Computed values

- SiO2/Si(001) (model 3), Si dangling bond (backed by three Si, a centre of the Pb family) near the interface, 0.9 Å into the Si from interface 1, total charge 0, reaction: Si-H + HF → Si-F + H2: HISS (remark: one path at one site in one model; the products have a lower arrangement; not checked against measurements) energy of the final state relative to the neutral passivated site alone and HF in the gas -0.53 eV